- SrLa3Rh (P6_3/mmc, hexagonal): DFT (r2SCAN) g(EF) 1.07 per eV per atom
- FeCm4OS6 (P6_3mc, hexagonal): DFT (r2SCAN) avg. Bader charge (Fe) 1.06 e, average Bader charge of Cm 1.90 e, avg. Bader charge (O) -1.34 e, avg. Bader charge (S) -1.22 e
- AgCd2AlSe4 (I-42m): r²SCAN+rVV10 volume 26.3 Å³ per atom
- Ba4Bi3O11 (Amm2, orthorhombic): DFT (r2SCAN) reflectance at 450 nm 12 %, reflectance at 550 nm 16 %, reflectance at 633 nm 16 %, reflectance at 650 nm 16 %
- Na2TlInSe4 (I-4): r²SCAN+rVV10 elastic modulus c11 51.9 GPa, elastic modulus c12 25.6 GPa, elastic modulus c13 24.6 GPa, elastic modulus c33 19.0 GPa, elastic modulus c44 12.4 GPa, elastic modulus c66 1.3 GPa
- Rb2Ce(BO3)2 (R-3m): hybrid DFT (HSE06) calculated E_gap 3.12 eV
- CaPd12B4 (Im-3, cubic): DFT (r2SCAN) avg. Bader charge (Ca) 1.35 e, avg. Bader charge (Pd) -0.18 e, avg. Bader charge (B) 0.21 e
- Sn5Bi (P6/mmm): DFT (r2SCAN) nearest-neighbour Sn–Bi distance 3.09 angstrom, distance between nearest tin atoms 3.09 angstrom
- RbFeOsO6 (P312, trigonal): r²SCAN+U average electron effective mass 1.70 m_e
- Y2FeNiC (P4/mmm): DFT (r2SCAN) compression modulus 103 GPa
- Sr2Pd5Sn3 (Ibam, orthorhombic): DFT (r2SCAN) plasma frequency 2.97 eV, √⟨v_F²⟩ 4.32 ×10⁵ m/s, figure of merit ρ0λ 26.2 ×10⁻¹⁶ Ω m², minimum plasma frequency 2.53 eV, highest plasma frequency ωp in any direction 3.30 eV, product of resistivity and electron mean free path along the most favourable axis 23.1 ×10⁻¹⁶ Ω m²
- W2Ru5SiB2 (P4/mbm, tetragonal): DFT (r2SCAN) electronic density of states N(EF) with SO coupling 0.36 per eV per atom, cohesive energy with SOC 6.67 eV/atom
- FeRh6Pt (P-6m2, hexagonal): DFT (r2SCAN) total magnetic moment per atom 0.00 Bohr magnetons per atom
- ordered Ta2.5Nb0.5Ru2 (C2/m, monoclinic): DFT (r2SCAN) formation enthalpy -0.34 eV/atom
- La2ScAg (P4mm, tetragonal): DFT (r2SCAN) avg. Bader charge (La) 0.32 e, avg. Bader charge (Sc) 0.96 e, avg. Bader charge (Ag) -1.59 e
- AgSn2Bi (R-3m, rhombohedral): r²SCAN+rVV10 average Bader volume of Ag 20.5 Å^3, average Bader volume of Sn 26.3 Å^3, average Bader volume of Bi 30.6 Å^3
- FrAuSiS3 (C2/m, monoclinic): r²SCAN+rVV10 francium electric field gradient (Vzz) 19.3 ×10²¹ V/m², Fr quadrupolar asymmetry parameter ηQ 0.19, silicon electric field gradient (Vzz) -2.89 ×10²¹ V/m², Si quadrupolar asymmetry parameter ηQ 0.87
- CuIn2Se2S2 (C2, monoclinic): r²SCAN+rVV10 calculated E_gap 0.00 eV
- Ti6Ga2C (Fm-3m, cubic): DFT (r2SCAN) g(EF) 0.92 per eV per atom
- MgV4Rh5 (P4/mmm, tetragonal): DFT (r2SCAN) lightness (L*) 84, a* value 0.00, yellowness (b*) 0.00, chroma (C*ab) 1
- Y3Mg3PtAu2 (P-62m): DFT (r2SCAN) electronic density of states N(EF) with SO coupling 0.82 per eV per atom
- ScZr3Rh12 (P4/mmm, tetragonal): DFT (r2SCAN) Im ε_inter at ħω = 0.5 eV 21, Im ε_inter at ħω = 0.75 eV 37, Im ε_inter at ħω = 1 eV 65, Im ε_inter at ħω = 1.25 eV 60, Im ε_inter at ħω = 1.5 eV 41, Im ε_inter at ħω = 2 eV 20
- Ni2AgGa2 (P4/mbm, tetragonal): DFT (r2SCAN) real dielectric function ε1(633 nm) 3.4, imaginary relative permittivity (2nk) at 633 nm 16
- CaSe2 (Pa-3, cubic): hybrid DFT (HSE06) calculated direct gap Eg^dir 3.16 eV, calculated energy gap including spin-orbit interaction 3.07 eV